{"formula": "gas-phase reaction Al(EtCp)I2 → Al(cyclo[C(CH2)CHCHCHCH])I2 + CH3", "xc": "RPBE//PBE0-D3(BJ)", "remark": "not checked against measurements", "Δ_rH(298 K) [kJ/mol]": 269.6}